Q: What does one-shot HSE06 on r²SCAN+rVV10 orbitals and geometries give for c-CeO2(111) (fluorite, Fm-3m, free-standing slab, 5 cation layers) (1 H2O(ads) per side per cell, cell area 51 Å²) (remark: not checked against measurements; sensitive to the arrangement of H; one-shot gaps come out too wide in this compound; the k-mesh can miss a band edge)?
A: The mean electron affinity of the two faces is 2.80 eV and the calculated bandgap (counting any surface states) is 4.42 eV.